A Ti atom (in Cl3Ti; bonded to 3 Cl, and to 3 O of the surface) of the adsorbed product of the step O-H* + TiCl4 → O-TiCl3* + HCl on O-terminated TiN(111) (1 ML of O on the sites of the next N layer, with H on one third of the O atoms) (adsorbed at an areal density of 1.08/nm²) was studied in r²SCAN ΔSCF on r²SCAN+rVV10 geometries (remark: its lab check passed, but had no case like this; an idealized termination; the product may have lower forms; less sure for a transition metal in a compound), where its Ti 2p3/2 core-level shift with respect to the substrate line equals 1.45 eV, its Ti 2p3/2 XPS shift due to initial-state effects, measured from the substrate's own peak equals 1.71 eV and its Ti 2p3/2 core-level shift from the substrate line (final-state part only) equals -0.26 eV.